Simulation summary

Compound & Symmetry & Case & Method & Remark & Computed band gap [eV] \\
\hline
PbSnSSe & P2/m, #10 & +0.8% biaxial strain parallel to (010) & HSEsol+SOC & - & 0.18 \\
Ta-V-Sn compound Ta₅VSn₆ & C2/m, #12 & - & WC & - & 0.00 \\
CdWN2 & P63/mmc & on the lattice of ZnWN2 & GAM & doubtful: the gap is so narrow that the bands may be crossed or inverted & 0.04 \\
niobium tungsten oxide (Nb₃WO₈) & R3m, #160 & - & rVV10 & - & 0.00 \\
Ti4NiPt3Ge4 & P-43m & - & LDA & - & 0.75 \\
magnesium zinc telluride (MgZnTe₂) & Pmc2₁, #26 & - & HSE06 & - & 2.52 \\
Hf5S3Se5Te2 & P3m1 & +4.5% biaxial strain in the (0001) plane, other dimensions held & HSE06+D3(BJ) & - & 0.61 \\
lanthanum gallium selenide (LaGaSe₂) & P2₁/m, #11 & - & PBEsol & - & 1.26 \\
V-Rh-Zn compound VRhZn & P4/nmm, #129 & -2% biaxial strain parallel to (001) & LDA (VWN) & - & 0.00 \\
SrCaPb₂TeSe₃ & Pm, #6 & - & HSE06 & - & 2.01 \\
MgGa₂SiN₄ & I4̄2m, #121 & +3% biaxial (001) strain at constant perpendicular cell length & r²SCAN+D4 & - & 2.79 \\
barium iridium germanide (BaIrGe₃) & I4mm, #107 & - & HSE06 & - & 0.00 \\